DFT results

| crystal | symmetry | case | method | calculated band gap [eV] |
|---|---|---|---|---|
| Bi₃S₄ | R3̄m | -0.8% isotropic strain within the (0001) plane | r2SCAN+D3(BJ) | 0.00 |